Calculated properties

* Ag32RhSn7Se32 [Cm]: r2SCAN+rVV10 density 6.65 g cm⁻³, decomposition energy ΔEd (compound minus competing phases) 53 meV atom⁻¹, E_coh 3.21 eV per atom, DOS at EF 0.00 per eV per atom
* orthorhombic MnCoSi [Pnma], (112) surface: r2SCAN vacuum work function 4.6 eV
* SrPt2As2 [P21/c], (10-2) surface: r2SCAN+rVV10 surface energy γ 0.9 J/m²
* chalcopyrite CuAlS2 [I-42d]: r2SCAN density 3.50 g cm⁻³, decomposition energy ΔEd (compound minus competing phases) -62 meV atom⁻¹, E_coh 4.32 eV per atom [measured: density = 3.45 g/cm³]
* La5Pb4 [Pnma]: r2SCAN (remark: the magnetic order is undecided) max. atomic moment 0.12 μ_B, saturation magnetization 0.03 T, abs(P(EF)) 43 %
* (11-20) SrAlSnH surface [P3m1]: r2SCAN+rVV10 surface energy γ 0.9 J/m²
* (0001) 6H-BaRuO3 surface: r2SCAN surface energy γ 1.3 J/m²
* double perovskite LiSm2IrO6, neutral missing O atom (VO): r2SCAN (remark: 4f moments left out) vacancy-induced Δμ_tot 0.00 μ_B
* Y4Pt3Ga [Pm]: r2SCAN atomic volume 23 Å3/atom
* In2Ge2O7 [P21/c]: G0W0 from r2SCAN calculated Eg^G₀W₀ 4.41 eV [measured: In2Ge2O7 (C2/m): band gap = 4.43 eV]
* NaPt4S8 [R-3m]: r2SCAN+rVV10 atomic volume 21 Å3/atom
* AgIn2AsS2 [I-4m2], Cl interstitial defect (Cl(i)): the study of a defect (r2SCAN+rVV10, against HSE06's band edges) ΔHf of the defect at EF = E_VBM + Eg/2 in its most favorable growth limit 2.09 eV, interstitial formation energy at mid-gap (elemental reference) 0.39 eV
* BaPd2Se4 [P21/m]: r2SCAN compression modulus 42 GPa
* Li3Ag3Sn [R3m]: r2SCAN+rVV10 atomic volume 17 Å3/atom
* MnGa2Se4 [I-4]: r2SCAN shear elastic modulus 21 GPa, tensile modulus 54 GPa
* NiAs-type MgPo: r2SCAN+rVV10 calculated band-gap energy 0.9 eV
* (103) Mg3Hg12WS16 surface [I-43m]: r2SCAN+rVV10 (remark: perhaps lowered by a distortion) surface energy γ 0.3 J/m²
* Ba6Bi3O2 [I4/mmm]: r2SCAN+rVV10 heat of formation -1.8 eV per atom
* (11-21) WC-type CrC surface [P-6m2]: r2SCAN r2SCAN E_ads(H2O, molecular) -0.89 eV
* LiAg7Au8F32 [I422]: PBE0 atomic volume 15 Å3/atom
* (110) ZrCu4Ag surface [F-43m]: r2SCAN+rVV10 vacuum work function 4.6 eV
* (118) TiGa2 surface [I41/amd]: r2SCAN vacuum work function 4.3 eV
* TiB [Cmcm], no spin: r2SCAN heat of formation -0.9 eV per atom [measured: TiB (Pnma): formation enthalpy = -158.8 kJ/mol, or -0.8229 eV/atom (literature value)]
* In2AsP [P-4m2]: r2SCAN density 5.15 g cm⁻³, decomposition energy ΔEd (compound minus competing phases) 6 meV atom⁻¹, E_coh 3.14 eV per atom